DFT results

Within transition-state theory on HSE06-D3(BJ)//r2SCAN+rVV10, the reaction O-H* + Ru(EtCp)2 → O-Ru(EtCp)* + EtCpH (Ru(EtCp)2 = bis(ethylcyclopentadienyl)ruthenium) at a full inhibitor layer of (3-aminopropyl)triethoxysilane (bound by APTES + H* → SiC7H18NO2* + C2H6O; 0.7 per nm²) on methylated a-SiO$_{2}$ representing SiOCH, with surface densities of 2.8 nm⁻² for Si-CH$_{3}$ and 1.4 nm⁻² for OH (1.45 nm² slab cell, gas phase at 10 Pa) (remark: not checked against measurements; one patch of a glass that a learned potential made; the slab may have a lower form; with estimated vibrations) is found to have a log10 of the rate constant of the reaction from the adsorbed state in s⁻¹ (250 °C) of -13.8. Within transition-state theory on rev-vdW-DF2//r2SCAN+rVV10, the reaction O-H* + HfCp(OMe)3 → O-Hf(C5H5)(OMe)2* + MeOH (HfCp(OMe)3 = (cyclopentadienyl)trimethoxohafnium) at a full inhibitor layer of aniline (bound by aniline + OH* → C6H6N* + H2O; 4.2 per nm²), less one molecule per cell, on amorphous HfO2 with 6.7 OH per nm² (1.19 nm² cell, gas at 10 Pa) (remark: not checked against measurements; from a constrained structure, not a true saddle; one patch of a glass that a learned potential made; the top may be a constrained point on the way into the layer; with estimated vibrations) is found to have a log10 of the rate constant of the reaction from the adsorbed state in s⁻¹ (250 °C) of 1.7, a log10 of the reverse rate constant in s⁻¹ (250 °C) of 6.3 and a log10 of the reaction probability per collision (250 °C) of -9.9.